Calculated properties

When magnesium on the hafnium site next to silicon on the hafnium site in hafnia in Pca2<sub>1</sub> (charge -3, C1 symmetry, local vibrational mode: the highest of 2, mainly a stretch of O-Si) is calculated with r²SCAN (remark: its lab check passed, but had no case like this), the harmonic wavenumber is 840 cm-1, the harmonic wavenumber (³⁰Si in place of ²⁸Si at the defect's Si) is 834 cm-1 and the harmonic wavenumber (¹⁸O in place of ¹⁶O at an O 1.67 Å from the defect's Si) is 811 cm-1.

We ran r2SCAN on r2SCAN+rVV10 geometries on a C atom (in C6H15O3Ti; bonded to 3 H and C; one of 3 alike) of the adsorbed product of the step O-H* + Ti(OEt)4 → O-Ti(OEt)3* + EtOH on hydroxylated anatase TiO<sub>2</sub>(001) at a terminal OH coverage of 4.7 nm⁻² (surface concentration Γ = 0.78 nm⁻²) (remark: the real surface's full reconstruction is left out; the product may have lower forms) and found that its Bader charge of C (ground state) is -0.02 e, its Bader charge of C (with the core hole, counting its charge) is -1.08 e, its adsorbate's gain of Bader electrons with the core hole (which overstates the charge transfer) is 0.11 and its range of the initial-state C 1s shifts over the like atoms (highest less lowest) is 0.13 eV.

When a Ga atom (bonded to 5 O; 3.91 Å from the defect) at an O vacancy (charge 0; the missing O was bonded to 2 In and 1 Ga; nearest metals Ga at 1.5 Å, In at 1.9 Å, In at 2.4 Å, In at 3.2 Å and Ga at 3.3 Å) in amorphous In-Ga oxide (In:Ga = 2:1) is calculated with HSE06 on r2SCAN geometries (remark: such values missed their lab check; a learned potential made the glass), the quadrupole coupling C_Q of ⁷¹Ga is 9.8 MHz.

When a bilayer of GaSe-type GaInSe2 (Se-Ga-In-Se from the bottom) on GaSe-type GaInSe2 (Se-In-Ga-Se from the bottom) in AbbA BaaB stacking (bottom-up stacking notation, uppercase anions) is calculated with optB86b-vdW (remark: not checked against measurements), the interlayer shear mode of rigid layers is 12.2 cm-1 and the interlayer breathing mode of rigid layers is 24.4 cm-1.

We ran PBEsol + harmonic transition-state theory on rescaled r2SCAN geometries and vibrations on diffusion of interstitial chlorine in titanium in P6<sub>3</sub>/mmc (fast-diffusion direction, parallel to the (001) plane) (remark: not checked against measurements) and found that its log10 of the diffusivity in m²/s (100 °C) is -20.8, its log10 of the diffusivity in m²/s (400 °C) is -14.4, its log10 of the diffusivity in m²/s (800 °C) is -11.4, its activation energy of diffusion (Arrhenius slope at 400 °C) is 1.07 eV and its log10 of the diffusion prefactor D0 in m²/s (400 °C) is -6.4.

When silicon on the yttrium site next to silicon on the yttrium site in cubic yttria in Ia-3 (charge +2, C1 symmetry, local vibrational mode: the highest of 8) is calculated with r²SCAN, the share of the mode's kinetic energy (on an O 1.66 Å from the defect's Si, the higher in share of 2 such) is 0.46, the share of the mode's kinetic energy (on one of the defect's two Si) is 0.23, the share of the mode's kinetic energy (on the other of the defect's two Si) is 0.11, the share of the mode's kinetic energy (on an O 1.66 Å from the defect's Si, the lower in share of 2 such) is 0.10, the share of the mode's kinetic energy (on an O 1.69 Å from the defect's Si) is 0.03 and the angle of the motion from a ⟨111⟩ direction (for one of the defect's two Si) is 27 degrees.

We ran RPBE on rescaled r2SCAN geometries on an added chlorine atom in amorphous Ti<sub>35</sub>Al<sub>15</sub>N<sub>50</sub> (single-cell result, rate-determining transition state of the easiest path percolating through the periodic cell, local environment Al 2.14, Ti 2.32, Ti 2.36, Ti 2.63 Å, without zero-point energy) (remark: not checked against measurements; the glass itself settled at a site, which makes this unsure; the glass itself settled at a saddle, which makes this unsure; a cell of the glass isn't fully settled; the settled glass's own saddles weren't calculated, which makes the barrier unsure; a most stable site has a host atom moved to another place, and a lower one may have been missed; one hop may have a higher saddle; an unconverged hop may be higher; for H in metallic glasses such barriers are mostly above the measured ones; a learned potential made the glass) and found that its activation energy of diffusion is 3.60 eV.

We ran r²SCAN on an O atom (bonded to 3 In and 1 Ga; 3.65 Å from the defect) at an O vacancy (charge 0; the missing O was bonded to 3 In and 1 Ga; nearest metals In at 1.9 Å, In at 2.1 Å, In at 2.4 Å, Ga at 2.4 Å and Ga at 3.7 Å) in amorphous In-Ga-Zn oxide (In:Ga:Zn = 3:2:1) (remark: not checked against measurements; a learned potential made the glass; it may ionize in a larger cell; with the core hole its sign may differ) and found that its initial-state O 1s binding-energy shift (relative to its element's mean in the defect-free film) is 0.11 eV and its initial-state O 1s binding-energy shift (relative to the same atom without the defect) is -0.26 eV.